DFT results

| Formula | Space group | System | Functional | Remark | Result |
|---|---|---|---|---|---|
| lanthanum lutetium silicide (LaLuSi) | I4/mmm, tetragonal | - | r2SCAN+rVV10 | - | energy of formation -0.7 eV/atom |
| GaAs with 40% GaP, doped with 10^16.87 cm⁻³ Be, grown at 770 °C with anion share 0.5 | - | - | Our DFT code (r2SCAN) | - | log10 of the holes per cm³ 16.85; log10 of the solubility per cm³ 20.35; supersaturation -1.26 eV |
| intermetallic Ac2RuIn | Pmmn, orthorhombic | spin-unpolarized | r2SCAN+rVV10 | - | volume 31 Å³/atom |
| praseodymium ruthenium phosphide (PrRu2P2) | I4/mmm, tetragonal | (0 0 1) slab | RPBE | on (001), nearest to P and Pr | barrier to splitting adsorbed N2 in RPBE 2.72 eV; barrier to splitting gaseous N2 in RPBE 2.24 eV; transition-state energy for splitting N2 in RPBE 2.24 eV |
| magnesium copper germanide (MgCuGe) | P4/nmm, tetragonal | (0 0 1) slab | DFT (PBE) | - | surface energy 0.8 J/m2 |
| Si: silicon with 2 N, 1 Si and 1 H added, in charge state +1, structure b602ec | - | - | DFT (r2SCAN) | - | energy from the start -2.36 eV |
| strontium hafnium zirconium antimonide (Sr2HfZrSb2) | P-4m2, tetragonal | - | r2SCAN+rVV10 | - | net moment 0.0 μB/atom |
| magnesium indium selenide (MgIn2Se4) | P21/m, monoclinic | - | HSE06+D3 | - | computed band gap 1.9 eV |
| WMo7N12 | C2 | - | DFT (r2SCAN) | - | volume 10 Å³/atom |
| TiN on nitride planes Al·Al·Al·Al·Ga·Ga on GaN at +0% strain, In in channel plane 2 | - | - | Our DFT code (PBE) | planes in order from the GaN | sheet density 1.48 10¹²/cm²; mean barrier height 1.65 eV; least buckling of a nitride plane 0.58 Å; depth of the electron gas 3.98 Å; subband splitting 0.765 eV |
| Pb2BrF3 | P-3m1 | - | r2SCAN+rVV10 | - | net moment 0.0 μB/atom |
| barium lanthanum silicide (BaLaSi) | P4/nmm, tetragonal | - | DFT (PBE) | - | density 4.91 g/cm³; cohesive energy 3.94 eV/atom; states at Fermi level 1.32 per eV per atom |
| Pr4Zn2P2O5 | Cmce | - | hybrid DFT (HSE06) | 4f levels left out | computed least direct gap 2.47 eV |
| SnICl | Pnma | - | hybrid DFT (HSE06) | - | computed least direct gap 3.15 eV |
| SnS, doped with 10^18.15 cm⁻³ Na, grown at 325 °C with anion share 1 and 10^−2.5 bar of hydrogen, annealed at 275 °C | - | - | VASP (PBEsol with hybrid band edges) | hydrogen from H2 or its compound with the anion, whichever gives it the lower chemical potential; an upper limit | log10 of the compensating charge per cm³ 12 |
| 10^16.75 cm⁻³ As-doped ZnTe from growth at 750 °C and anion share 0.35 | - | - | HSE (33% exact exchange) defect energies in mass action | in holes, at the solubility limit | log10 of the doping limit per cm³ 19.08 |